First-principles data

| Crystal | Space group | System | Method | Remark | Result | observed |
|---|---|---|---|---|---|---|
| Hf<sub>5</sub>Se<sub>4</sub> | I4/m | at the lattice parameters of Hf<sub>5</sub>Te<sub>4</sub> | r2SCAN+SOC | - | D(E) averaged from about 0.2 eV below to about 0.2 eV above E<sub>F</sub> 0.635 states/eV per atom | - |
| Ta<sub>2</sub>CrAg | P4/mmm | - | MACE-MPA-0 (machine-learned potential) | doubtful: it relaxed to a cell whose proportions differ from the given one's by over 8% | elastic tensor component C<sub>44</sub> 55.26 GPa; polycrystalline Poisson's ratio ν (Hill average) 0.324; longitudinal sound velocity v<sub>l</sub> (polycrystalline) 3.794 km/s; v<sub>t</sub> (polycrystal) 1.935 km/s; θ<sub>D</sub> from the mean sound velocity 253.1 K | - |
| Ta<sub>3</sub>W<sub>2</sub>Al<sub>6</sub> | Cmmm | - | optB88-vdW | doubtful: it includes the strain energy of another functional's geometry | ΔH<sub>f</sub> -0.07 eV per atom | - |
| rhombohedral Sb2Te3 | R-3m | +3.38% shear strain between [1-100] and [0001] | r2SCAN+D3(BJ) | - | energy relative to the unstrained structure 2.096 meV/atom; shear stress τ 0.558 GPa | - |
| XeF<sub>3</sub> | P2<sub>1</sub>/c | - | DD-RSH-CAM | - | calculated E<sub>g</sub>^dir 8.021 eV | - |
| sulfur | C2/m | under 4 GPa pressure | HSE06+D3(BJ) | - | calculated band gap 0.49 eV | S (Fddd) at ambient pressure: band gap = 2.6 eV (300 K) |
| SrHOI | C2/m | on the lattice of SrHOBr | r2SCAN | - | arithmetic mean of the Voigt and Reuss shear moduli 10.30 GPa; VRH Young's modulus 28.78 GPa; polycrystalline Poisson's ratio ν (Hill average) 0.398; longitudinal sound velocity v<sub>l</sub> (polycrystalline) 3.620 km/s; v<sub>t</sub> (polycrystal) 1.492 km/s | - |
| ZrAgGe | I4/mmm | - | PET-OMat-S (machine-learned potential) | - | arithmetic mean of the Voigt and Reuss shear moduli 55.36 GPa; VRH Young's modulus 141.8 GPa; elastic tensor component C<sub>11</sub> 176.4 GPa; elastic tensor component C<sub>12</sub> 109.4 GPa; elastic tensor component C<sub>13</sub> 57.95 GPa; elastic tensor component C<sub>33</sub> 174.9 GPa | - |
| Cd2Zn2STe3 | R3m | - | PET-OMAD-S (machine-learned potential) | - | bulk modulus B<sub>0</sub> 46 GPa | - |
| KAgTlAlS<sub>4</sub> | I-4 | - | HSE06 | - | calculated E<sub>g</sub>^dir 2.584 eV; hole effective mass m<sub>h</sub>* harmonically averaged over directions 1.265 mₑ | - |
| Hf2WS2Se4 | P3m1 | - | PET-MAD-S 1.6 (machine-learned potential) | doubtful: it includes the strain energy of another functional's geometry | ΔH<sub>f</sub> -1.07 eV per atom | - |
| Ga<sub>3</sub>AlN<sub>3</sub>P | R3m | (0001) biaxial strain, ε = -0.5% | B3PW91 | - | calculated band gap 1.30 eV | - |
| cubic perovskite strontium ferrate(IV) | - | (111) biaxial strain, ε = +1% | CHGNet 0.3.0 (machine-learned potential) | - | energy relative to the unstrained structure 1.568 meV/atom; ⟨σ<sub>∥</sub>⟩ (tension positive) 2.102 GPa | - |
| MgTiIrAl | F-43m | - | PET-OMat-S (machine-learned potential) | - | bulk modulus B<sub>0</sub> 149 GPa | - |
| Ta<sub>5</sub>Ru | C2/m | -1.5% (001) biaxial strain, out-of-plane dimension fixed | r2SCAN | - | average nearest-neighbour interatomic distance 2.757 Å; smallest first-neighbour distance of tantalum 2.750 Å; longest Ta bond length in the first coordination shell 3.309 Å | - |
| Ta<sub>2</sub>Nb<sub>2</sub>VN<sub>5</sub> | P-6m2 | - | PBEsol | - | atomic volume 10.2 A^3/atom | - |
| Cu<sub>4</sub>Zn<sub>3</sub> | I4/mmm | - | MACE-MPA-0 (machine-learned potential) | - | elastic tensor component C<sub>11</sub> 108.9 GPa; elastic tensor component C<sub>12</sub> 115.0 GPa; elastic tensor component C<sub>13</sub> 102.5 GPa; elastic tensor component C<sub>33</sub> 126.4 GPa; elastic tensor component C<sub>44</sub> 75.38 GPa | - |
| CsMoSeO6 | P312 | on the lattice of CsMoTeO6 | r2SCAN | - | average nearest-neighbour interatomic distance 2.061 Å; average Se-site bond length (6 nearest neighbors) 1.919 Å | - |
| Mn2NbB4 | Immm | - | PBEsol | - | ΔH<sub>f</sub> -0.65 eV per atom | - |
| Rb<sub>2</sub>CdPbTe<sub>4</sub> | I-42m | - | BEEF-vdW | - | ΔH<sub>f</sub> -0.61 eV per atom | - |
| Mo<sub>2</sub>Al<sub>3</sub> | I4/mmm | - | PBEsol | - | D(E) averaged from about 0.2 eV below to about 0.2 eV above E<sub>F</sub> 0.531 states/eV per atom | - |
| Fe2Pd2Ni3 | C2/m | -0.8% biaxial strain in the (001) plane | PET-OMat-S (machine-learned potential) | - | energy relative to the unstrained structure 1.735 meV/atom; ⟨σ<sub>∥</sub>⟩ (tension positive) -2.915 GPa | - |
| BaLaFeSnO<sub>6</sub> | Pc | ferromagnetic | PBEsol | - | largest on-site spin moment 3.862 μB | - |
| rocksalt indium phosphide | Fm-3m | under 1 GPa pressure | r2SCAN | - | D(E) averaged from about 0.2 eV below to about 0.2 eV above E<sub>F</sub> 0.496 states/eV per atom; Fermi-surface average of v<sub>F</sub> 7.133 10⁵ m/s; arithmetic mean of the Voigt and Reuss shear moduli 42.73 GPa; VRH Young's modulus 110.6 GPa; elastic tensor component C<sub>11</sub> 168.8 GPa; elastic tensor component C<sub>12</sub> 49.84 GPa | InP (F-43m) at ambient pressure: Young's modulus = 86 GPa; InP (zincblende, F-43m) at ambient pressure: shear modulus = 36.5 GPa (isotropic polycrystal average) |